First-principles data

Compound, Space group, Case, Theory, Remark, Result
Dy2O3, Ia-3, "La on Dy's site, on the 8a site with 6 O neighbours at a mean 2.28 Å", DD-RSH-CAM, this charge state isn't settled, "distance from the La atom to its nearest neighbour, O (charge +2) 2.27 Å; displacement of the La atom from the lattice site (charge +2) 0.48 Å; distance from the La atom to its nearest neighbour, O (charge +1) 2.36 Å; displacement of the La atom from the lattice site (charge +1) 0.01 Å; distance from the La atom to its nearest neighbour, O (charge 0) 2.37 Å; displacement of the La atom from the lattice site (charge 0) 0.00 Å"
ordered Hf0.5Zr0.5O2, "P-1, No. 2", "La_Zr, alloy with an ordered atomic arrangement", r²SCAN, -, "distance from the La atom to its nearest neighbour, O (charge +1) 2.24 Å; displacement of the La atom from the lattice site (charge +1) 0.22 Å; distance from the La atom to its nearest neighbour, O (charge 0) 2.24 Å; displacement of the La atom from the lattice site (charge 0) 0.19 Å"
α-quartz GeO2, P3121, La on Ge's site, DD-RSH-CAM, this charge state isn't settled, "distance from the La atom to its nearest neighbour, O (charge +3) 2.14 Å; displacement of the La atom from the lattice site (charge +3) 2.05 Å; distance from the La atom to its nearest neighbour, O (charge +2) 2.17 Å; displacement of the La atom from the lattice site (charge +2) 1.56 Å; distance from the La atom to its nearest neighbour, O (charge 0) 2.16 Å; displacement of the La atom from the lattice site (charge 0) 0.29 Å"
rutile (TiO2), -, La_Ti, DD-RSH-CAM, -, "distance from the La atom to its nearest neighbour, O (charge +1) 2.22 Å; displacement of the La atom from the lattice site (charge +1) 0.55 Å; distance from the La atom to its nearest neighbour, O (charge -1) 2.23 Å; displacement of the La atom from the lattice site (charge -1) 0.31 Å"
tetragonal HfO2, -, La_Hf, r²SCAN, this charge state isn't settled, "distance from the La atom to its nearest neighbour, O (charge +1) 2.32 Å; displacement of the La atom from the lattice site (charge +1) 0.07 Å; distance from the La atom to its nearest neighbour, O (charge -2) 2.36 Å; displacement of the La atom from the lattice site (charge -2) 0.07 Å"
wurtzite ZnO, P63mc, La on Zn's site, HSE06, -, "distance from the La atom to its nearest neighbour, O (charge +1) 2.23 Å; displacement of the La atom from the lattice site (charge +1) 0.02 Å"
Y3Al5O12 garnet, -, La_Y, HSE06, this charge state isn't settled, "distance from the La atom to its nearest neighbour, O (charge +2) 2.37 Å; displacement of the La atom from the lattice site (charge +2) 0.25 Å; distance from the La atom to its nearest neighbour, O (charge +1) 2.37 Å; displacement of the La atom from the lattice site (charge +1) 0.01 Å; distance from the La atom to its nearest neighbour, O (charge -1) 2.41 Å; displacement of the La atom from the lattice site (charge -1) 0.07 Å"
ordered PbZr0.5Ti0.5O3, "R3m, No. 160", "La_Pb, 3a site, CN = 9 (O), d_avg = 2.77 Å", HSE06, -, "distance from the La atom to its nearest neighbour, O (charge +1) 2.49 Å; displacement of the La atom from the lattice site (charge +1) 0.11 Å; distance from the La atom to its nearest neighbour, O (charge 0) 2.47 Å; displacement of the La atom from the lattice site (charge 0) 0.12 Å"
MgAl2O4 spinel, -, La_Al, HSE06, this charge state isn't settled, "distance from the La atom to its nearest neighbour, O (charge +1) 2.21 Å; displacement of the La atom from the lattice site (charge +1) 0.01 Å; distance from the La atom to its nearest neighbour, O (charge 0) 2.28 Å; displacement of the La atom from the lattice site (charge 0) 0.01 Å; distance from the La atom to its nearest neighbour, O (charge -1) 2.31 Å; displacement of the La atom from the lattice site (charge -1) 0.01 Å"
cubic SrTiO3, -, La_Ti, r²SCAN, -, "distance from the La atom to its nearest neighbour, O (charge +1) 2.21 Å; displacement of the La atom from the lattice site (charge +1) 0.43 Å; distance from the La atom to its nearest neighbour, O (charge -1) 2.22 Å; displacement of the La atom from the lattice site (charge -1) 0.02 Å"
ZnInGaO4, R3m, La on Ga's site, DD-RSH-CAM, -, "distance from the La atom to its nearest neighbour, O (charge +1) 2.22 Å; displacement of the La atom from the lattice site (charge +1) 0.11 Å; distance from the La atom to its nearest neighbour, O (charge 0) 2.21 Å; displacement of the La atom from the lattice site (charge 0) 0.06 Å"
hafnon (HfSiO4), -, La_Si, DD-RSH-CAM, -, "distance from the La atom to its nearest neighbour, O (charge 0) 2.10 Å; displacement of the La atom from the lattice site (charge 0) 0.65 Å; distance from the La atom to its nearest neighbour, O (charge -1) 2.14 Å; displacement of the La atom from the lattice site (charge -1) 0.59 Å"
zircon-type ZrSiO4, -, La_Si, DD-RSH-CAM, -, "distance from the La atom to its nearest neighbour, O (charge +3) 2.05 Å; displacement of the La atom from the lattice site (charge +3) 1.26 Å; distance from the La atom to its nearest neighbour, O (charge +2) 2.09 Å; displacement of the La atom from the lattice site (charge +2) 0.93 Å; distance from the La atom to its nearest neighbour, O (charge +1) 2.13 Å; displacement of the La atom from the lattice site (charge +1) 0.70 Å"
ZrO2, P42/nmc, La on Zr's site, r²SCAN, this charge state isn't settled, "distance from the La atom to its nearest neighbour, O (charge +1) 2.31 Å; displacement of the La atom from the lattice site (charge +1) 0.10 Å"
bromellite (BeO), -, La_Be, HSE06, this charge state isn't settled, "distance from the La atom to its nearest neighbour, O (charge +1) 2.14 Å; displacement of the La atom from the lattice site (charge +1) 0.06 Å; distance from the La atom to its nearest neighbour, O (charge 0) 2.18 Å; displacement of the La atom from the lattice site (charge 0) 0.13 Å; distance from the La atom to its nearest neighbour, O (charge -1) 2.14 Å; displacement of the La atom from the lattice site (charge -1) 0.19 Å"